DFT results

[Stillinger-Weber (force field)] CdZn2SSe2 (#8), +3% uniaxial strain parallel to [100]: volume = 23.7 A^3/atom
[DFT-PBEsol] ordered PbS0.25Se0.5Te0.25 (#123): volume = 29.1 A^3/atom
[DFT-r2SCAN] Ga2AlPAs2 (#119), ε_biax = +0.8% in the (001) plane: volume = 22.1 A^3/atom
[HISS] Mo5W4 (#164): volume = 15.5 A^3/atom